DFT (LDA) predicts that Hg2MgS3 [Cc] (remark: doubtful: it includes the strain energy of another functional's geometry) has an enthalpy of formation of -0.82 eV/atom.
DFT-r2SCAN predicts that BeMgCsCl5 [P1] has a static k value of 5.4.
DFT-HSE06 gives BiRbFr2H3F3 [Fmm2] a mean atomic volume of 24.8 A^3/atom.
PET-OMAD-S (machine-learned potential) gives antiperovskite PbSr3O ((110) plane strained biaxially by +1%) a lowest zone-center optical phonon frequency (negative if imaginary) of 66.04 cm-1.
DFT-HSE06 predicts that CuTi6Te2 [P-62m] (remark: doubtful: the average over energy may be far from the value at the Fermi level itself, and can even change the other way) has a DOS within ~0.2 eV of EF of 0.366 states/eV per atom.
DFT-PBEsol gives Ba3GeS2O3 [R3m] a calculated Eg of 2.68 eV.
r²SCAN0 predicts that Al2CuAgO4 [P-6m2] ((0001) plane strained biaxially by +1%) has a calculated Eg of 3.36 eV.
DFT (LDA) gives SiTeS [Ima2] an enthalpy of formation of -0.31 eV/atom.
DFT (LDA) gives AuSr2As [R3m] an E − E(Fm-3m) of 159.1 meV atom⁻¹, a Voigt–Reuss–Hill shear modulus of 16.39 GPa, an E_VRH of 43.40 GPa, a Poisson's ratio (Voigt–Reuss–Hill average) of 0.324, a polycrystalline longitudinal sound velocity of 3.182 km s⁻¹ and a transverse sound velocity vt of the polycrystalline aggregate of 1.623 km s⁻¹.
DFT-r2SCAN gives reidite (ZrSiO4) an enthalpy of formation of -3.36 eV/atom. Measurements on ZrSiO4 (phase not stated) find a formation enthalpy of -2036 kJ/mol (298 K).
PET-OMat-S (machine-learned potential) predicts that InZr2N MAX phase ((0001) plane strained biaxially by -1.5%) has a mean atomic volume of 17.4 A^3/atom.
DFT-r2SCAN predicts that ZrGe [Cmcm] ((001) plane strained biaxially by -3%) has a cell parameter a of 3.714 angstrom, a b-axis lattice constant of 9.839 angstrom, a lattice constant c of 3.977 angstrom, a density ρ of 7.487 g/cm3, a mean NN distance of 2.647 angstrom and a minimum distance from Zr to its nearest neighbors of 2.672 angstrom.
GFN1-xTB (tight binding) gives Al2Ga3TlAs6 [P3m1] a bulk elastic modulus of 52 GPa.
PET-OMat-S (machine-learned potential) gives W3Ta2Hf [P-3m1] a bulk elastic modulus of 210 GPa.
DFT-PBEsol gives Zn2Ag2SrBa [P-3m1] (remark: doubtful) a DOS within ~0.2 eV of EF of 0.629 states/eV per atom.
MACE-MPA-0 (machine-learned potential) predicts that HfTiSi [I4/mmm] (remark: without LO-TO splitting) has a highest optical phonon frequency at Γ of 332 cm-1.
SevenNet-l3i5 (machine-learned potential) predicts that CaLuNO [Pmma] has a bulk elastic modulus of 99 GPa.
PET-OMat-S (machine-learned potential) predicts that Si4CGe3 [P-4m2] (remark: without LO-TO splitting) has a highest optical phonon frequency at Γ of 555 cm-1.
DFT-HSE06 gives Al2GaP2As [P3m1] (+2.25% biaxial strain in (0001), no Poisson relaxation) a calculated direct band gap of 2.147 eV.
DFT-PBEsol predicts that Cd2Be2STe3 [Pmm2] has a transverse sound velocity vt of the polycrystalline aggregate of 2.025 km s⁻¹ and an elastic-constant Debye temperature TD of 230.0 K.
LC-ωPBE gives CdLi2I4 [C2/m] a lowest zone-center optical phonon frequency (negative if imaginary) of 34.06 cm-1.
MN12-SX predicts that PtNiMoTa [Pmmm] has a calculated Eg of 0.00 eV.
DFT-PBEsol gives Zr4CdGa [I422] an enthalpy of formation of -0.22 eV/atom.
DFT-PBEsol gives β-GaN (P = 4 GPa) a calculated direct band gap of 1.857 eV. In experiments on GaN (zincblende, F-43m) at ambient pressure, the band gap is 3.3 eV (0 K, direct).